Computed values

* Zn2Sn2As3N (space group C2, #5): HSEsol average volume per atom 21 A^3/atom
* ZnAlAsS (space group Pca21): DD-r2SCANH with spin-orbit coupling calculated energy gap 3.3 eV
* PtSe (space group P42/mmc, #131): r2SCAN meta-GGA ion-clamped dielectric constant (r²SCAN) 14.23
* CaMo2O7 (space group P21, #4): r2SCAN meta-GGA frequency of the most intense Raman mode above 50 cm⁻¹ 969 cm^-1, Raman scattering efficiency of the strongest peak above 50 cm⁻¹ 88.2 10⁻⁹ per cm and steradian, differential Raman cross-section per unit volume summed over all non-LO lines above 50 cm⁻¹ 618.0 10⁻⁹ per cm and steradian, area fraction of the strongest peak in the Raman spectrum 14 %, frequency of the highest optical mode at q = 0 neglecting LO–TO splitting 1006 cm^-1
* rock-salt ZrC, dilute Ni impurity: r2SCAN meta-GGA solution enthalpy ΔH_sol of nickel 1.99 eV, solution enthalpy ΔH_sol of Ni at the solid solubility limit 2.34 eV, ΔV per Ni atom 8.8 Å3
* Tb2PdGe2 (space group C2/m, #12): r2SCAN meta-GGA average volume per atom 21 A^3/atom
* ZrTi4Be5 (space group P4/mmm, #123): r2SCAN+rVV10 average volume per atom 13 A^3/atom
* Mo2S3 (space group P21/m, #11): r2SCAN+rVV10 crystal density 5.81 g/cm³, energy relative to the most stable decomposition products 51 meV per atom, cohesive energy Ec 5.09 eV atom⁻¹, DOS(EF) 0.34 per eV per atom; vs experiment: density 5.91 g/cm³ (288 K)